{"formula": "gas-phase reaction TaMe5 → TaMe4 + Me", "xc": "ωB97M(2)//PBE0-D3(BJ)", "BDE at 298 K [kJ/mol]": 242.5}
{"formula": "an O vacancy with added N near the interface of amorphous SiO2 on amorphous InGaZnO4", "case": "2.2 Å into the amorphous InGaZnO4 from interface 1", "xc": "r2SCAN meta-GGA", "remark": "one site in one model; a metastable level in HSE06; the glass itself may hold the carrier; the same calculation in HSE06 missed its lab check", "thermodynamic charge-state transition energy (0/-1) measured from the valence band top of amorphous InGaZnO4 [eV]": 0.88}
{"formula": "a-InGaZnO (In:Ga:Zn = 2:1:3)", "case": "O atom (bonded to 2 In and 1 Ga; 3.99 Å from the defect) at an O vacancy (charge +2; the missing O was bonded to 1 In, 1 Ga and 2 Zn; nearest metals Zn at 2.1 Å, Zn at 2.1 Å, In at 2.4 Å, Ga at 2.6 Å and In at 3.0 Å)", "xc": "LAK on r2SCAN geometries", "remark": "such values missed their lab check; a learned potential made the glass", "¹⁷O quadrupolar coupling constant C_Q [MHz]": 3.99}
{"formula": "β-Si3N4(0001) with surface densities of 6.0 nm⁻² for NH2 and 6.0 nm⁻² for NH", "case": "loss peak (mostly the scissor of NH2 bonded to Si) in the infrared difference spectrum (after less before, reacting groups only, field normal to the surface, 20 cm-1 line width) of the step N-H* + SiMe3(NMe2) → N-SiMe2(NMe2)* + CH4, 1.5 nm² surface cell", "xc": "r2SCAN+rVV10", "remark": "such values missed their lab check in r2SCAN+rVV10; the product may have lower forms", "harmonic wavenumber [cm-1]": 1534}
{"formula": "InGaZnO4", "sg": "P2/m", "case": "interstitial N, Ga and Zn ordered in rows, charge +1, spin 1, about Cs symmetry, nucleus: O with 2 Ga at 1.87 to 2.06 Å and 2 Zn at 1.98 to 1.99 Å, 3.57 Å from the atom with the most spin", "xc": "PBEsol on HSE06 geometries", "remark": "this charge is never the stable one", "isotropic ¹⁷O hyperfine constant A_iso [MHz]": -4.20, "electron–nuclear dipolar coupling constant T for ¹⁷O (A∥ = A_iso + 2T) [MHz]": -1.68, "nuclear quadrupole coupling constant of ¹⁷O [MHz]": -2.38, "Voronoi atomic spin population ρ [electrons]": 0.023}
{"formula": "a-InGaZnO (In:Ga:Zn = 4:1:1)", "case": "O atom (bonded to 2 In and 2 Ga; 3.00 Å from the defect) at an O vacancy holding one H (charge +1; as H on metal; the missing O was bonded to 2 In and 2 Ga; nearest metals Ga at 1.8 Å, Ga at 2.0 Å, In at 2.3 Å, In at 2.4 Å and Ga at 3.4 Å)", "xc": "LAK on r2SCAN geometries", "remark": "such values missed their lab check; a learned potential made the glass", "¹⁷O quadrupolar coupling constant C_Q [MHz]": 1.53}
{"formula": "gas-phase ion-pair formation e⁻ + BCl2(OPh) → BCl2⁺ + OPh⁻ + e⁻", "xc": "r2SCAN-D4//ωB97X-D3(BJ)", "remark": "not checked against measurements", "0 K thermochemical limit for the reaction [eV]": 9.90}
{"formula": "F_O in amorphous In-Zn oxide (In:Zn = 1:5)", "case": "oxygen position formerly bound to zinc at 1.90, 1.91 and 1.92 Å and indium at 2.30 Å, Fermi level at the bottom of the conduction band, relative to half a molecule each of F2 and O2", "xc": "DD-PBE0", "remark": "a learned potential made the glass; not checked against measurements; one site in one model; may include the glass's own relaxation", "defect formation energy E^f[X^q] for q = +1 [eV]": -0.35}
{"formula": "bare (110) face of RuAl", "case": "Ta atom (in C8H24N4Ta; bonded to 4 N, and to 2 Ru and 2 Al of the surface) of reacted Ta(NMe2)5 (split into C8H24N4Ta (on Al and Ru), C2H5N (on Al and Ru) and H (on Ru)), coverage = 1.00/nm2", "xc": "r2SCAN on r2SCAN+rVV10 geometries", "remark": "other products may be lower", "Ta Bader charge (ground state) [e]": 2.14, "final-state partial charge on Ta from Bader analysis, including the charge of the core hole [e]": 1.65, "Bader electron gain ΔN of the adsorbate in response to core ionization (overestimates the transferred charge)": 1.18}
{"formula": "hydroxylated monoclinic ZrO2(-111) slab carrying 4.5 bridging OH groups per square nanometer", "case": "band of the umbrella of CH3 bonded to Si (3 modes per cell) at the reacting site after the step O-H* + SiMe3(NMe2) → O-SiMe3* + HNMe2, 1.3 nm² surface cell", "xc": "GGA-PBEsol", "remark": "not checked against measurements; the product may have lower forms; rough, from few k-points", "infrared band strength per cell, summed over the two in-plane axes [km/mol]": 86}
{"formula": "H/Si0.5Ge0.5(100)-(2×1) at a coverage of one H on each dimer atom", "case": "etch step (*GeH)(*Si)2SiF + HF(g) → (*Si)2SiF2 + *GeH2 (HF breaking the Si-Ge dimer bond), initial coordination shell of Si: F at 1.62 Å, two Si at 2.35 and 2.36 Å, Ge at 2.46 Å, rupture of the 2.46 Å bond, supercell area 1.22 nm²", "xc": "transition-state theory on HSE06-D3(BJ)//r2SCAN+rVV10 with a ωB97M-V cluster correction", "remark": "r2SCAN+rVV10 missed its lab check on barriers; one random arrangement of the alloy", "log10(r/s⁻¹) for barrier crossing per vacant site from the gas at 1 Torr and 25 °C": -15.5, "log10(r/s⁻¹) for barrier crossing per vacant site from the gas at 1 Torr and 250 °C": -7.4, "log10(r/s⁻¹) for barrier crossing per vacant site from the gas at 1 Torr and 600 °C": -3.0, "log10 of the rate constant in s⁻¹ for reaction from the adsorbed state at 25 °C": -11.0, "log10 of the rate constant in s⁻¹ for reaction from the adsorbed state at 250 °C": -0.8, "log10 of the rate constant in s⁻¹ for reaction from the adsorbed state at 600 °C": 4.6}
{"formula": "Si(100)-(2×1) surface with one OH and one H per dimer and all OH groups aligned on one side of the row", "case": "reaction MoO2Cl2 → MoOCl2(H)* + O* (in which the surface's Si-Si bond parts, with what it took from the surface in brackets), 10 Pa gas pressure, 1.18 nm² cell", "xc": "transition-state theory on r2SCAN+rVV10", "remark": "this method missed its lab check on sticking probabilities; with estimated vibrations", "log10 A (s⁻¹), reaction from the adsorbed state, 250 °C": 12.9, "lg(k/s⁻¹) for the reaction starting from the adsorbed state, 250 °C": 2.0}
{"formula": "AlF adsorbed on Al/Ir-terminated IrAl(110)", "xc": "detailed balance with unit sticking on r2SCAN+rVV10//rev-vdW-DF2", "remark": "the same calculation in rev-vdW-DF2 missed its lab check on binding energies", "log₁₀ of the desorption rate coefficient in s⁻¹ at 200 °C": -23.6, "log₁₀ of the desorption rate coefficient in s⁻¹ at 300 °C": -16.7, "log₁₀ of the desorption rate coefficient in s⁻¹ at 400 °C": -11.9}
{"formula": "W(NtBu)2(NMe2)2 adsorbed on 4H-SiC(0001), with one OH on each top Si atom", "case": "intact molecule, surface coverage 0.56 nm^-2", "xc": "HSE06-D3//r2SCAN+rVV10", "remark": "not checked against measurements; an idealized termination", "E_ads (negative for stable adsorption) [eV]": -0.85}
{"formula": "initially bare α-Al2O3(0001), after adsorbing 0.7 HBr per nm²", "case": "1.37 nm² cell", "xc": "r2SCAN+rVV10", "valence band edge of the slab, referenced to the vacuum level [eV]": -6.94, "vacuum-aligned CBM energy of the slab [eV]": -1.93}
{"formula": "amorphous In-Ga-Zn oxide (In:Ga:Zn = 1:3:6)", "case": "O atom (bonded to 1 In, 1 Ga and 2 Zn; 3.47 Å from the defect) at an O vacancy (charge 0; the missing O was bonded to 2 In, 1 Ga and 1 Zn; nearest metals Zn at 1.8 Å, In at 1.8 Å, Ga at 2.3 Å, In at 2.6 Å and Zn at 3.3 Å)", "xc": "r2SCAN meta-GGA", "remark": "not checked against measurements; a learned potential made the glass; it may ionize in a larger cell; with the core hole its sign may differ", "initial-state ΔBE(O 1s) vs. the O mean in the defect-free film [eV]": 0.00, "defect-induced initial-state shift in the O 1s binding energy of the same atom [eV]": 0.16}